Relaxed structures from a DFT study of chd adsorbed on Ru(0001) precovered with 4.9 C2H5 per nm²

They can include metastable forms and reference structures, such as a clean host or a free molecule. Learned potentials proposed many of the starting structures, and made any amorphous part.

A slab (C16H33Ru64), relaxed in rev-vdW-DF2 with the first 32 atoms held:
113
Lattice="10.8425 0 0 -5.4212 9.3898 0 0 0 27.5" pbc="T T F"
Ru 0 1.565 6
Ru 2.711 1.565 6
Ru 5.421 1.565 6
Ru 8.132 1.565 6
Ru -1.355 3.912 6
Ru 1.355 3.912 6
Ru 4.066 3.912 6
Ru 6.777 3.912 6
Ru -2.711 6.26 6
Ru 0 6.26 6
Ru 2.711 6.26 6
Ru 5.421 6.26 6
Ru -4.066 8.607 6
Ru -1.355 8.607 6
Ru 1.355 8.607 6
Ru 4.066 8.607 6
Ru 1.355 0.783 8.138
Ru 4.066 0.783 8.138
Ru 6.777 0.783 8.138
Ru 9.487 0.783 8.138
Ru 0 3.13 8.138
Ru 2.711 3.13 8.138
Ru 5.421 3.13 8.138
Ru 8.132 3.13 8.138
Ru -1.355 5.477 8.138
Ru 1.355 5.477 8.138
Ru 4.066 5.477 8.138
Ru 6.777 5.477 8.138
Ru -2.711 7.825 8.138
Ru 0 7.825 8.138
Ru 2.711 7.825 8.138
Ru 5.421 7.825 8.138
Ru 4.069 8.613 10.229
Ru 5.42 1.542 10.279
Ru 0.006 1.561 10.278
Ru 2.705 1.564 10.263
Ru 8.126 1.551 10.279
Ru -1.352 3.932 10.273
Ru 1.361 3.896 10.273
Ru 4.047 3.899 10.272
Ru 6.78 3.921 10.251
Ru -2.706 6.262 10.252
Ru -0.011 6.261 10.263
Ru 2.73 6.272 10.261
Ru 5.424 6.267 10.29
Ru -4.053 8.602 10.257
Ru -1.353 8.595 10.28
Ru 1.372 8.612 10.262
Ru 4.052 0.774 12.331
Ru 9.481 0.772 12.301
Ru -0.011 3.135 12.315
Ru 5.448 3.124 12.286
Ru 8.153 3.12 12.281
Ru 4.062 5.444 12.333
Ru 1.367 5.503 12.283
Ru 0.011 7.855 12.329
Ru 1.366 0.815 12.375
Ru 6.811 0.792 12.389
Ru 2.721 3.178 12.383
Ru 6.765 5.405 12.364
Ru -1.346 5.457 12.392
Ru -2.748 7.772 12.371
Ru 2.665 7.785 12.353
Ru 5.445 7.834 12.35
H 5.934 3.26 14.128
H 1.34 5.98 14.132
C 1.642 7.097 14.101
C 6.548 4.232 14.196
H 3.851 4.924 14.241
H 3.673 0.713 14.335
C 3.297 3.92 14.338
H 0.624 7.602 14.262
C 0.382 0.06 14.449
H 0.224 3.47 14.374
H 7.566 3.812 14.351
C -3.417 7.612 14.447
C 5.994 8.021 14.431
C 1.488 0.962 14.543
C 7.3 1.032 14.491
C -1.157 5.168 14.537
H 4.114 3.221 14.576
H 8.116 0.312 14.653
H 10.22 0.461 14.661
H 7.762 2.013 14.667
H -3.332 6.553 14.673
H 1.213 1.975 14.818
H -1.45 3.012 14.85
H -0.481 5.942 14.927
C -0.683 3.791 14.961
H -2.132 5.369 14.991
H 5.257 7.426 14.984
C 2.828 0.51 15.073
H 3.299 6.627 15.43
C 2.393 7.247 15.434
C -2.575 8.423 15.422
H 0.257 9.274 15.436
C 6.213 0.838 15.544
H 5.456 1.636 15.491
H 5.265 5.457 15.528
H -1.545 8.038 15.469
C 2.489 4.067 15.628
H 1.625 4.734 15.551
C 6.126 4.779 15.574
H 2.704 8.279 15.623
H 3.126 1.134 15.937
H 2.121 3.094 15.978
H -0.33 3.745 16.01
H 6.949 5.33 16.05
H 5.863 3.952 16.258
H 1.768 6.929 16.288
H 3.135 4.46 16.434
H -3.012 8.302 16.439
H 6.642 0.863 16.564

A slab (C16H33Ru64), relaxed in rev-vdW-DF2 with the first 32 atoms held:
113
Lattice="10.8425 0 0 -5.4212 9.3898 0 0 0 27.5" pbc="T T F"
Ru 0 1.565 6
Ru 2.711 1.565 6
Ru 5.421 1.565 6
Ru 8.132 1.565 6
Ru -1.355 3.912 6
Ru 1.355 3.912 6
Ru 4.066 3.912 6
Ru 6.777 3.912 6
Ru -2.711 6.26 6
Ru 0 6.26 6
Ru 2.711 6.26 6
Ru 5.421 6.26 6
Ru -4.066 8.607 6
Ru -1.355 8.607 6
Ru 1.355 8.607 6
Ru 4.066 8.607 6
Ru 1.355 0.783 8.138
Ru 4.066 0.783 8.138
Ru 6.777 0.783 8.138
Ru 9.487 0.783 8.138
Ru 0 3.13 8.138
Ru 2.711 3.13 8.138
Ru 5.421 3.13 8.138
Ru 8.132 3.13 8.138
Ru -1.355 5.477 8.138
Ru 1.355 5.477 8.138
Ru 4.066 5.477 8.138
Ru 6.777 5.477 8.138
Ru -2.711 7.825 8.138
Ru 0 7.825 8.138
Ru 2.711 7.825 8.138
Ru 5.421 7.825 8.138
Ru 8.15 1.584 10.243
Ru -1.351 3.925 10.241
Ru -2.71 6.264 10.243
Ru 2.732 1.549 10.267
Ru 0.006 1.568 10.267
Ru 5.408 1.556 10.273
Ru 1.356 3.903 10.27
Ru 4.07 3.902 10.261
Ru 6.788 3.912 10.254
Ru -0.01 6.253 10.269
Ru 2.724 6.265 10.298
Ru 5.418 6.268 10.269
Ru -4.049 8.587 10.278
Ru -1.359 8.601 10.282
Ru 1.372 8.591 10.274
Ru 4.085 8.585 10.278
Ru 1.363 0.802 12.32
Ru 6.795 0.816 12.278
Ru 9.457 0.77 12.303
Ru 2.724 3.124 12.29
Ru 5.426 3.136 12.295
Ru 8.162 3.075 12.342
Ru 6.801 5.442 12.348
Ru 1.321 5.456 12.314
Ru -2.696 7.807 12.345
Ru 0.024 7.847 12.331
Ru 4.076 0.816 12.385
Ru 0.043 3.031 12.368
Ru -1.308 5.461 12.353
Ru 4.056 5.454 12.362
Ru 2.637 7.842 12.395
Ru 5.418 7.827 12.416
C 8.132 1.856 14.092
H 3.473 5.664 14.107
H 8.925 1.018 14.173
H 1.371 1.105 14.201
H 7.172 1.238 14.16
H 0.712 5.182 14.231
H 0.393 7.685 14.21
C 0.717 2.059 14.275
C 5.642 4.873 14.348
C -0.43 5.177 14.287
C -4.038 7.071 14.313
C 1.542 7.77 14.302
C 6.868 5.628 14.445
C 4.208 1.366 14.489
H -0.62 4.115 14.486
H -3.085 7.625 14.48
H 3.691 2.333 14.615
H 5.729 3.811 14.621
H 1.787 6.746 14.624
C 5.555 7.745 14.595
H -0.205 1.644 14.707
H 5.267 1.592 14.703
H 7.778 5.157 14.803
C 4.371 5.525 14.839
H 5.652 8.778 14.949
H 2.151 3.596 14.99
H 2.64 0.147 15.439
C 1.406 2.883 15.378
C 4.625 6.899 15.444
H -1.107 6.998 15.363
H 6.429 0.139 15.523
C 8.198 2.531 15.471
C 1.695 8.674 15.538
H -1.162 8.834 15.517
C 3.707 0.391 15.553
H -1.722 3.117 15.585
H 7.35 3.213 15.623
H 3.886 4.844 15.562
C -0.798 5.965 15.553
H 3.679 7.408 15.632
H 2.712 9.07 15.655
H 0.66 3.475 15.926
H 1.907 2.237 16.116
H -1.63 5.475 16.083
H 8.173 1.792 16.291
H 0.044 5.999 16.268
H 5.111 6.746 16.432
H 1.459 8.1 16.452
H 3.842 0.807 16.57

A slab (C16H33Ru64), relaxed in rev-vdW-DF2 with the first 32 atoms held:
113
Lattice="10.8425 0 0 -5.4212 9.3898 0 0 0 27.5" pbc="T T F"
Ru 0 1.565 6
Ru 2.711 1.565 6
Ru 5.421 1.565 6
Ru 8.132 1.565 6
Ru -1.355 3.912 6
Ru 1.355 3.912 6
Ru 4.066 3.912 6
Ru 6.777 3.912 6
Ru -2.711 6.26 6
Ru 0 6.26 6
Ru 2.711 6.26 6
Ru 5.421 6.26 6
Ru -4.066 8.607 6
Ru -1.355 8.607 6
Ru 1.355 8.607 6
Ru 4.066 8.607 6
Ru 1.355 0.783 8.138
Ru 4.066 0.783 8.138
Ru 6.777 0.783 8.138
Ru 9.487 0.783 8.138
Ru 0 3.13 8.138
Ru 2.711 3.13 8.138
Ru 5.421 3.13 8.138
Ru 8.132 3.13 8.138
Ru -1.355 5.477 8.138
Ru 1.355 5.477 8.138
Ru 4.066 5.477 8.138
Ru 6.777 5.477 8.138
Ru -2.711 7.825 8.138
Ru 0 7.825 8.138
Ru 2.711 7.825 8.138
Ru 5.421 7.825 8.138
Ru -1.351 3.933 10.239
Ru -4.091 8.611 10.25
Ru 4.083 8.607 10.229
Ru 8.144 1.542 10.287
Ru -0.01 1.555 10.285
Ru 2.732 1.576 10.276
Ru 5.432 1.555 10.269
Ru 1.37 3.923 10.252
Ru 4.065 3.901 10.264
Ru 6.77 3.917 10.27
Ru -2.703 6.245 10.257
Ru 2.729 6.245 10.287
Ru -0.007 6.258 10.278
Ru 5.419 6.26 10.266
Ru -1.332 8.617 10.253
Ru 1.364 8.62 10.286
Ru 1.37 0.791 12.313
Ru -0.013 3.168 12.275
Ru 5.437 3.151 12.317
Ru 8.123 3.152 12.292
Ru 1.348 5.5 12.315
Ru 6.783 5.515 12.297
Ru -2.727 7.841 12.27
Ru 0.022 7.827 12.313
Ru 2.714 7.834 12.311
Ru 5.377 7.872 12.344
Ru 4.008 0.689 12.377
Ru 6.714 0.781 12.424
Ru -1.385 5.513 12.376
Ru 9.51 0.876 12.541
Ru 2.684 3.13 12.451
Ru 4.098 5.474 12.451
H -0.526 3.271 14.039
H -3.047 8.192 14.048
C -1.341 2.431 14.065
H 8.512 3.069 14.093
C 4.392 8.487 14.134
C -2.597 9.279 14.086
H 9.259 0.101 14.226
H 1.842 0.496 14.189
H 3.509 7.787 14.245
C 4.559 4.075 14.322
H 1.233 5.462 14.323
C 3.53 3.065 14.467
H 5.61 3.761 14.492
C -1.546 5.739 14.532
C 6.45 0.891 14.586
C 2.159 3.433 14.587
C 4.21 5.438 14.631
H 7.114 6.021 14.562
H 5.399 1.166 14.721
H 3.855 2.071 14.744
H -1.142 6.737 14.768
H 7.025 1.763 14.936
H 1.493 2.637 14.93
H 5.058 6.055 14.912
H -0.84 5.026 14.982
C 1.796 4.823 15.074
H 0.878 8.144 15.075
C -2.918 5.564 15.177
H 7.655 4.505 15.313
C 5.196 8.42 15.443
C 3.012 5.607 15.541
H 5.845 7.537 15.496
C 1.31 9.077 15.482
C -2.073 9.223 15.535
H -4.991 9.294 15.527
C 9.607 2.096 15.566
H -1.186 8.583 15.597
H 2.383 8.888 15.613
H 2.746 6.665 15.676
H -0.232 1.726 15.811
H 3.616 0.817 15.943
H 8.874 1.343 15.884
H 1.056 4.744 15.892
H -1.406 3.004 16.172
H -2.983 6.048 16.172
H -2.837 8.798 16.209
H 4.543 8.408 16.335
H 3.304 5.232 16.545
H 0.888 9.227 16.496

A slab (C16H33Ru64), relaxed in rev-vdW-DF2 with the first 32 atoms held:
113
Lattice="10.8425 0 0 -5.4212 9.3898 0 0 0 27.5" pbc="T T F"
Ru 0 1.565 6
Ru 2.711 1.565 6
Ru 5.421 1.565 6
Ru 8.132 1.565 6
Ru -1.355 3.912 6
Ru 1.355 3.912 6
Ru 4.066 3.912 6
Ru 6.777 3.912 6
Ru -2.711 6.26 6
Ru 0 6.26 6
Ru 2.711 6.26 6
Ru 5.421 6.26 6
Ru -4.066 8.607 6
Ru -1.355 8.607 6
Ru 1.355 8.607 6
Ru 4.066 8.607 6
Ru 1.355 0.783 8.138
Ru 4.066 0.783 8.138
Ru 6.777 0.783 8.138
Ru 9.487 0.783 8.138
Ru 0 3.13 8.138
Ru 2.711 3.13 8.138
Ru 5.421 3.13 8.138
Ru 8.132 3.13 8.138
Ru -1.355 5.477 8.138
Ru 1.355 5.477 8.138
Ru 4.066 5.477 8.138
Ru 6.777 5.477 8.138
Ru -2.711 7.825 8.138
Ru 0 7.825 8.138
Ru 2.711 7.825 8.138
Ru 5.421 7.825 8.138
Ru 4.068 8.611 10.228
Ru 5.42 1.545 10.29
Ru 8.124 1.544 10.276
Ru 0.006 1.558 10.274
Ru 2.708 1.561 10.26
Ru -1.347 3.94 10.264
Ru 1.368 3.898 10.263
Ru 4.054 3.899 10.272
Ru 6.781 3.922 10.267
Ru -2.709 6.264 10.251
Ru -0.017 6.267 10.261
Ru 2.73 6.273 10.258
Ru 5.427 6.264 10.298
Ru -4.055 8.597 10.254
Ru -1.355 8.6 10.282
Ru 1.37 8.612 10.261
Ru 4.047 0.779 12.337
Ru 9.474 0.758 12.3
Ru -0.005 3.148 12.304
Ru 5.446 3.13 12.305
Ru 8.18 3.107 12.272
Ru 1.361 5.508 12.275
Ru 4.058 5.453 12.329
Ru 0.011 7.855 12.336
Ru 1.366 0.815 12.357
Ru 6.809 0.802 12.397
Ru 2.718 3.176 12.368
Ru -1.358 5.414 12.385
Ru 6.752 5.406 12.388
Ru -2.734 7.769 12.369
Ru 2.656 7.79 12.356
Ru 5.455 7.83 12.363
H 1.269 5.992 14.124
C 1.565 7.111 14.079
H 5.839 3.396 14.206
H -0.042 3.711 14.226
C -1.046 4.269 14.223
H 3.68 4.917 14.244
H 0.533 7.608 14.241
H 3.608 0.807 14.327
C 3.169 3.897 14.348
C 6.38 4.401 14.315
H -1.773 3.447 14.403
C 6.06 7.951 14.438
C -5.06 9.361 14.438
C 1.411 0.947 14.515
C 7.281 1.146 14.489
C -3.33 7.615 14.468
H 7.7 2.153 14.643
H 4 3.236 14.635
H 7.393 4.056 14.552
H 10.18 0.31 14.658
H 8.126 0.466 14.686
H -3.172 6.562 14.703
H 1.057 1.943 14.779
H 5.342 7.318 14.968
C 2.769 0.573 15.064
H 1.403 4.674 15.438
H 3.229 6.701 15.415
C 2.306 7.295 15.413
C -2.554 8.495 15.438
H 0.269 9.354 15.439
C 6.189 0.938 15.536
H 5.407 1.708 15.459
C -1.045 5.094 15.52
H -0.419 5.994 15.459
H -1.502 8.18 15.503
C 2.281 4.039 15.583
C 5.843 4.963 15.64
H 4.874 5.468 15.572
H 2.588 8.338 15.586
H -2.066 5.43 15.748
H 3.032 1.224 15.918
H 1.921 3.064 15.937
H 6.554 5.683 16.071
H 1.691 6.969 16.272
H 5.73 4.146 16.376
H -0.703 4.492 16.381
H 2.86 4.473 16.42
H -2.993 8.364 16.452
H 6.606 0.997 16.56

A slab (C16H33Ru64), relaxed in rev-vdW-DF2 with the first 32 atoms held:
113
Lattice="10.8425 0 0 -5.4212 9.3898 0 0 0 27.5" pbc="T T F"
Ru 0 1.565 6
Ru 2.711 1.565 6
Ru 5.421 1.565 6
Ru 8.132 1.565 6
Ru -1.355 3.912 6
Ru 1.355 3.912 6
Ru 4.066 3.912 6
Ru 6.777 3.912 6
Ru -2.711 6.26 6
Ru 0 6.26 6
Ru 2.711 6.26 6
Ru 5.421 6.26 6
Ru -4.066 8.607 6
Ru -1.355 8.607 6
Ru 1.355 8.607 6
Ru 4.066 8.607 6
Ru 1.355 0.783 8.138
Ru 4.066 0.783 8.138
Ru 6.777 0.783 8.138
Ru 9.487 0.783 8.138
Ru 0 3.13 8.138
Ru 2.711 3.13 8.138
Ru 5.421 3.13 8.138
Ru 8.132 3.13 8.138
Ru -1.355 5.477 8.138
Ru 1.355 5.477 8.138
Ru 4.066 5.477 8.138
Ru 6.777 5.477 8.138
Ru -2.711 7.825 8.138
Ru 0 7.825 8.138
Ru 2.711 7.825 8.138
Ru 5.421 7.825 8.138
Ru 6.784 3.9 10.234
Ru 0.006 1.554 10.256
Ru 2.731 1.576 10.265
Ru 5.44 1.556 10.273
Ru 8.131 1.562 10.272
Ru -1.363 3.914 10.269
Ru 1.38 3.908 10.264
Ru 4.058 3.925 10.252
Ru 0.009 6.244 10.266
Ru 2.709 6.25 10.253
Ru -2.689 6.264 10.266
Ru 5.412 6.267 10.269
Ru -4.047 8.593 10.288
Ru -1.352 8.612 10.267
Ru 1.376 8.616 10.268
Ru 4.079 8.592 10.318
Ru 1.394 0.81 12.323
Ru 4.098 0.779 12.321
Ru 6.769 0.779 12.322
Ru 9.47 0.794 12.344
Ru 5.421 3.111 12.322
Ru -0.026 3.182 12.3
Ru -1.356 5.48 12.315
Ru 6.781 5.451 12.29
Ru 0.012 7.806 12.335
Ru 2.717 7.797 12.348
Ru 2.699 3.075 12.388
Ru 8.196 3.082 12.363
Ru 4.14 5.422 12.379
Ru 1.352 5.54 12.365
Ru -2.745 7.814 12.382
Ru 5.455 7.828 12.36
C 9.283 2.414 14.117
C 5.33 4.748 14.064
C 1.246 6.842 14.11
H 9.528 1.289 14.242
H 5.492 3.606 14.206
H 6.421 5.12 14.17
H 0.428 7.665 14.212
H 1.391 1.334 14.252
C 2.206 2.147 14.285
H -0.547 2.905 14.299
H 2.192 7.443 14.336
H 6.211 7.563 14.438
C -3.532 7.83 14.392
H 3.938 0.805 14.642
H 1.661 2.942 14.826
H -3.504 8.861 14.766
H -2.583 5.928 14.982
C 3.346 1.602 15.149
H 0.002 5.46 15.244
H 7.468 2.218 15.315
C 0.985 5.945 15.334
H 4.057 2.395 15.418
C 8.43 2.75 15.357
H 8.218 3.827 15.407
H 1.741 5.154 15.417
C 4.672 5.191 15.382
H 4.527 6.281 15.411
C -2.755 6.944 15.371
H 3.689 4.716 15.494
H -1.762 7.383 15.559
H -0.013 0.442 15.902
H 3.086 9.027 15.895
H 2.972 1.151 16.089
H 8.946 2.456 16.288
H 5.288 4.905 16.256
H 1 6.527 16.273
H -3.272 6.852 16.346
C 3.756 8.78 16.724
C 5.031 9.216 16.723
H -3.855 8.935 17.591
C 3.242 8.003 17.847
H 5.935 6.759 17.928
H 2.163 7.862 17.941
C -4.914 8.931 17.896
H 0.396 0.365 18.631
C 5.573 7.596 18.561
C 4.086 7.445 18.737
H 6.098 7.497 19.523
H 3.708 6.826 19.553

A slab (C10H25Ru64), relaxed in rev-vdW-DF2 with the first 32 atoms held:
99
Lattice="10.8425 0 0 -5.4212 9.3898 0 0 0 27.5" pbc="T T F"
Ru 0 1.565 6
Ru 2.711 1.565 6
Ru 5.421 1.565 6
Ru 8.132 1.565 6
Ru -1.355 3.912 6
Ru 1.355 3.912 6
Ru 4.066 3.912 6
Ru 6.777 3.912 6
Ru -2.711 6.26 6
Ru 0 6.26 6
Ru 2.711 6.26 6
Ru 5.421 6.26 6
Ru -4.066 8.607 6
Ru -1.355 8.607 6
Ru 1.355 8.607 6
Ru 4.066 8.607 6
Ru 1.355 0.783 8.138
Ru 4.066 0.783 8.138
Ru 6.777 0.783 8.138
Ru 9.487 0.783 8.138
Ru 0 3.13 8.138
Ru 2.711 3.13 8.138
Ru 5.421 3.13 8.138
Ru 8.132 3.13 8.138
Ru -1.355 5.477 8.138
Ru 1.355 5.477 8.138
Ru 4.066 5.477 8.138
Ru 6.777 5.477 8.138
Ru -2.711 7.825 8.138
Ru 0 7.825 8.138
Ru 2.711 7.825 8.138
Ru 5.421 7.825 8.138
Ru -1.354 3.93 10.248
Ru -2.702 6.265 10.237
Ru 4.067 8.62 10.249
Ru 5.432 1.54 10.259
Ru 8.134 1.544 10.264
Ru 0.005 1.564 10.269
Ru 2.715 1.569 10.278
Ru 1.369 3.894 10.289
Ru 4.057 3.909 10.28
Ru 6.778 3.917 10.265
Ru -0.012 6.256 10.259
Ru 2.73 6.258 10.275
Ru 5.431 6.254 10.264
Ru -4.059 8.604 10.278
Ru -1.359 8.599 10.276
Ru 1.377 8.603 10.255
Ru 4.031 0.745 12.324
Ru 1.347 0.767 12.323
Ru 9.465 0.753 12.315
Ru -0.03 3.134 12.323
Ru 5.413 3.065 12.312
Ru 8.154 3.146 12.304
Ru 1.368 5.49 12.309
Ru -2.717 7.809 12.311
Ru 0 7.817 12.332
Ru 5.409 7.865 12.324
Ru 6.76 0.829 12.393
Ru 2.687 3.107 12.407
Ru -1.394 5.443 12.368
Ru 4.114 5.498 12.354
Ru 6.719 5.511 12.371
Ru 2.645 7.808 12.374
C -1.396 4.154 14.096
C 1.476 7.125 14.073
H 5.719 2.77 14.241
H 8.57 3.411 14.216
H -0.486 3.458 14.224
H 1.3 5.99 14.21
H 0.393 7.526 14.21
C 6.121 1.69 14.274
H 4.535 5.399 14.294
C 5.664 5.651 14.263
H 4.18 0.632 14.548
H 5.385 7.844 14.533
C 2.552 3.096 14.578
H 7.055 1.84 14.844
H 6.073 4.799 14.837
H 2.012 0.976 14.874
H 3.605 3.09 14.9
H 2.147 4.075 14.886
C 5.849 6.957 15.037
C 5.116 0.891 15.101
H 0.69 2.103 15.193
H -3.927 7.199 15.165
C 1.78 1.98 15.283
C -1.433 4.963 15.405
C 2.198 7.537 15.369
H 2.43 8.611 15.369
H 0.124 9.324 15.427
H -2.347 5.57 15.454
H -0.575 5.648 15.467
H 3.146 6.99 15.46
H 4.783 1.442 16
H 5.375 6.922 16.037
H -1.405 4.301 16.29
H 1.588 7.308 16.263
H 2.019 1.944 16.364
